Computed values

[HSE] Mg4Sc4Sn4PN11 (P1), middle pair (remark: doubtful: the reference from which the result counts may be unsound): E_int of the pair (< 0 for attraction) = -0.206 eV
[vdW-DF-cx] monoclinic Ba2C2Cl (C2/c) (remark: doubtful: the average over energy may be far from the value at the Fermi level itself, and can even change the other way): N(E) within ~0.4 eV of EF = 0.352 states/eV per atom
[GGA-PBEsol] monoclinic ordered NaCl0.8Br0.2(110) surface (C2/m), 7.6 Å thick: E_vac − E_CBM = 2.08 eV
[r2SCAN+rVV10] trigonal F6NiSn2 (P-3), 2D slab, 2-layer slab: cleaving energy = 0.37 J/m2
[HSE] monoclinic Br5SbSr4(100) surface (C2/m), 9.2 Å thick: average nearest-neighbor distance ⟨dNN⟩ = 3.129 angstrom, height difference between the highest and lowest nuclei in the film = 6.440 angstrom, shortest interatomic distance d_min = 3.078 angstrom
[LDA] rhombohedral ordered Mg0.25Zn0.75Rh(11-20) surface (R-3m), 10.6 Å thick (remark: doubtful: it includes the strain energy of another functional's geometry): E_surf = 2.31 J/m2
[r2SCAN+D3(BJ)] orthorhombic C2HfN5Zr6 (Imm2), point defect O_C (next to 2 Hf and 4 Zr), 1 of 4 replaced: substitutional energy = -3.05 eV
[r2SCAN+SOC] TaNb2C2 (R-3m): formation energy = -0.70 eV per atom
[r²SCAN] ScAlNb2O8 (Cm), neutral O vacancy (site 3 of 8), 36-atom cell: net spin magnetization integrated over the cell = 2 Bohr magnetons
[SevenNet-0 (machine-learned potential)] tetragonal In2Ni4Sr(101) surface (I4/mcm), 8.3 Å thick: E_surf = 1.01 J/m2
[r2SCAN+D3(BJ)-ATM] tetragonal BiGaHf2Pt2(110) surface (I-42d), 6.7 Å thick: calculated energy gap = 0.00 eV
[r2SCAN+rVV10] tetragonal Cu3Ni4Zn(100) surface (I4/mmm), 9.9 Å thick (remark: doubtful): N(E) within ~0.2 eV of EF = 1.319 states/eV per atom
[GGA-PBEsol] BaSr4Ca8 (C2/m), (001) surface, 16.4 Å film: average nearest-neighbor distance ⟨dNN⟩ = 3.886 angstrom, height difference between the highest and lowest nuclei in the film = 15.27 angstrom, shortest interatomic distance d_min = 3.815 angstrom
[r2SCAN+rVV10] tetragonal CuNi2(001) surface (I41/amd), 10.5 Å thick (remark: doubtful): spin polarisation of the electronic states near the Fermi level = -74.28 %
[HISS+SOC] monoclinic BaO8TiV2(110) surface (C2/m), 4.7 Å thick: E_vac − E_CBM = 4.52 eV
[r2SCAN+rVV10] trigonal Ba6NiPt(10-10) surface (P-31c), 13.2 Å thick: electron work function = 2.37 eV